First-principles data

bare W(110) slab, reaction C8H18O3P* → C8H18O2P* + O* at a full inhibitor layer of octylphosphonic acid (bound by OctPO3H2 → PC8H18O3* + ½ H2; 5.4 per nm²), cell footprint 1.48 nm² by transition-state theory on r²SCAN+rVV10 (remark: this method missed its lab check on layers' densities and losses; an unconfirmed saddle; the products may lie far above their lowest places; the saddle covers only part of the step; with estimated vibrations) => log10 kr (reverse reaction, kr in s⁻¹) at 250 °C 1.4
bare Cu(111) slab, reaction Ru(tmm)(CO)3 → Ru(tmm)(CO)2* + CO* (Ru(tmm)(CO)3 = tricarbonyl(trimethylenemethane)ruthenium) at a full inhibitor layer of hexafluoroacetylacetone (enol) (bound by Hhfac → C5HO2F6* + ½ H2; 2.7 per nm²), 1.48 nm² supercell, gas pressure 10 Pa by transition-state theory on r²SCAN+rVV10 (remark: not checked against measurements; a higher saddle may lie on the way; a product has no bond to the surface, and might desorb; from a constrained structure, not a true saddle; the inhibitors move aside, over an unknown barrier; with estimated vibrations) => log10 kr (reverse reaction, kr in s⁻¹) at 250 °C 5.4